Q: What does r²SCAN+rVV10 give for a freestanding ZrO2 membrane with (001) faces and 8 cation layers, derived from the centrosymmetric Pbcn polymorph (5.0 x 5.6 x 5.2 Å reference cell for hkl, uncovered surfaces) (remark: not checked against measurements; the Pbcn crystal isn't quite a minimum; the film left that phase as it relaxed, and what it became depends on the search)?
A: The ⟨d_bond⟩ in cation layer 1 from the surface (both faces averaged) is 2.085 Å, the ⟨d_bond⟩ in cation layer 2 from the surface (both faces averaged) is 2.136 Å, the ⟨d_bond⟩ in cation layer 3 from the surface (both faces averaged) is 2.140 Å and the ⟨d_bond⟩ in cation layer 4 from the surface (both faces averaged) is 2.140 Å.

Task: estimate the ωB97M-V/SMD//B3LYP-D4 result for the third transition state in the aqueous cleavage of the Si-Ge bond of Si(SiH3)2(OH)-GeH3 (a cluster model of SiGe) by F⁻ (3 further explicit waters, etchant at 1 mol/L, associative path; at this point: H transfer).
Answer: IAO partial charge of the central Si 1.10 e and leaving Ge atom charge (IAO) -0.13 e

Task: estimate the PBEsol ΔSCF on r²SCAN+rVV10 geometries result for a C atom (bonded to 3 H and O) of intact adsorbed SiMe3(OMe) on clean α-Al2O3(0001) (surface concentration Γ = 0.73 nm⁻²) (remark: its lab check passed, but had no case like this; at best metastable, as a reacted form is lower).
Answer: C 1s binding energy (referenced to the vacuum level of the adsorbate-free surface, calibrated to one measured line) 292.09 eV

Q: What does RPBE ΔSCF on r²SCAN+rVV10 geometries give for a surface Ir atom (bonded to 9 Ir, and to N of the adsorbate; 1.2 Å below the adsorbate-free surface's top heavy atom) beside intact adsorbed benzotriazole on O-covered Ir(111) (0.25 ML, fcc sites, 2×2) (surface concentration Γ = 0.98 nm⁻²) (remark: its lab check passed, but had no case like this)?
A: The Ir 4f7/2 XPS peak position on a Fermi-referenced binding-energy scale calibrated with one measured line is 60.63 eV and the Ir 4f7/2 binding energy shift relative to the substrate peak is -0.18 eV.

Q: What does ωB97M-V//ωB97X-D3(BJ) give for the reactant complex of the gas-phase oxidative addition Rh(C2H4)(acac) + H2O → RhH(C2H4)(acac)(OH) (singlet; acac: acetylacetonate) (remark: not checked against measurements)?
A: The enthalpy minus the summed enthalpies of the isolated reactants, all at 298 K is -92.8 kJ mol⁻¹.

Q: What does PBEsol on HSE06 geometries give for the V_{Zn}–In_{Zn} complex in wurtzite ZnO in No. 186 (charge 0, spin 1/2, about C1 symmetry, nucleus: O with 4 Zn at 1.96 to 1.99 Å, 3.01 Å from the atom with the most spin)?
A: The a_iso(¹⁷O) is -1.40 MHz, the anisotropic ¹⁷O hyperfine coupling constant b (A∥ = a + 2b) is -6.76 MHz, the eQV_zz/h at the ¹⁷O nucleus is -0.53 MHz and the spin-up minus spin-down electron count in the atom's Voronoi cell is 0.040 electrons.

Q: What does transition-state theory with Eckart tunneling on r²SCAN-D4//ωB97X-D3(BJ) give for the gas-phase reaction SiCl3(CH2CH2CH3) + Si(NH2)4 → SiCl2(NH2)(CH2CH2CH3) + SiCl(NH2)3 (second reactant: a molecular model of an amino group; surface modeled: silicon nitride) (remark: not checked against measurements; part of the path wasn't followed, so the barrier may be higher; another path may be far faster)?
A: The log10 of the high-pressure-limit rate constant (cm³ molecule⁻¹ s⁻¹) at 100 °C is -25.9, the log10 of the high-pressure-limit rate constant (cm³ molecule⁻¹ s⁻¹) at 200 °C is -23.8, the log10 of the high-pressure-limit rate constant (cm³ molecule⁻¹ s⁻¹) at 300 °C is -22.4 and the log10 of the high-pressure-limit rate constant (cm³ molecule⁻¹ s⁻¹) at 400 °C is -21.4.

Q: What does harmonic transition-state theory on optB88-vdW//rev-vdW-DF2 give for the surface dissociation step CH2NCCH* + * → CH2NCC* + H* on Ni/Si-terminated NiSi(111) (remark: the same calculation in rev-vdW-DF2 missed its lab check on barriers; the surface itself rearranges; the barrier may be too low, as DFT didn't follow the whole path)?
A: The 200 °C forward rate constant, log10(k/s⁻¹) is -3.5, the 300 °C forward rate constant, log10(k/s⁻¹) is -0.5, the 400 °C forward rate constant, log10(k/s⁻¹) is 1.5, the log10 of the backward rate constant in site⁻¹ s⁻¹ at 300 °C and unit coverages is 2.3 and the log10 of the reactive sticking coefficient at 300 °C is 0.0.